Calculated properties

[vdW-DF-cx] Mo2CCl2 [P-3m1]: net moment = 0.0 μB/atom
[DFT (r2SCAN)] Ti2NbB4 (titanium niobium boride) [Pmm2]: phonon-limited resistivity at 300 K along the best direction in r2SCAN = 8.96 μΩ cm, ratio of the highest to the lowest resistivity by direction in r2SCAN = 1.6, phonon-limited resistivity at 77 K by Ziman's formula in r2SCAN = 0.38 μΩ cm, rise of the phonon-limited resistivity with temperature at 300 K in r2SCAN = 0.518 % per K, Drude lifetime of the electrons at 300 K in r2SCAN = 28.8 fs, plasma energy in r2SCAN = 3.99 eV
[DFT (r2SCAN)] Tc2SeS3 [Imm2]: density = 5.63 g/cm³, energy above competing phases = 27 meV/atom, cohesive energy = 4.66 eV/atom
[r2SCAN, for the best-conducting or the mean polarisation] Li2Zn3Al [P63/mmc]: energy of the lowest plasmon for the best-conducting or the mean polarisation = 12.33 eV